Simulation summary

rev-vdW-DF2 predicts that surface-bound RuCl(CO)2 on aluminum-terminated RuAl(100) (remark: this method missed its lab check) has a formation energy (against Ru(s), CH4(g), H2O(g), HCl(g) and H2(g)) of 0.87 eV.

rev-vdW-DF2 gives a 5-atom Ir cluster on bare β-Si3N4(0001) (lowest form found, unreacted with the surface) (remark: the same calculation in r2SCAN+rVV10 missed its lab check; the surface is metastable, as it has a lower form; the flat form isn't level) a binding energy per atom against isolated adatoms (positive if bound) of 0.20 eV, an energy to detach one atom as an isolated adatom of 0.02 eV, an energy per atom relative to the bulk metal of 1.29 eV, a binding energy per atom against free atoms (positive if bound) of 6.42 eV and an energy to split into adsorbed clusters of 3 and 2 atoms of -1.09 eV.

harmonic transition-state theory on RPBE//rev-vdW-DF2 predicts that the surface reaction Al(N(CH3)2)(acac)(ads) → Al(N(CH3)2)(ads) + acac(ads) on CoAl(110) with Al/Co termination (acac: acetylacetonate) (remark: DFT didn't follow the whole path) has a log10 of the forward rate constant in s⁻¹ (200 °C) of -3.9, a log10 of the forward rate constant in s⁻¹ (300 °C) of -1.1, a log10 of the forward rate constant in s⁻¹ (400 °C) of 0.9 and a log10 of the backward rate constant in s⁻¹ (300 °C, per site at unit coverages) of 8.4.

transition-state theory on HSE06-D3(BJ)//r2SCAN+rVV10 gives the reaction Ru(EtCp)* + H2 → RuH(EtCp)* + H* (with that H on an atom that held the fragment) on a-HfO2 with chemisorbed Ru(EtCp) (OH: 6.7 nm⁻², bound through O, formed from Ru(EtCp)2 + O-H* with EtCpH released) (1.19 nm² periodic slab, gas held at 10 Pa) (remark: not checked against measurements; one patch of a glass that a learned potential made; the adsorbed molecule has a nearly broken bond; the reference surface relaxed to a lower form; with estimated vibrations) a log10 of the rate constant of the reaction from the adsorbed state in s⁻¹ (250 °C) of 6.7.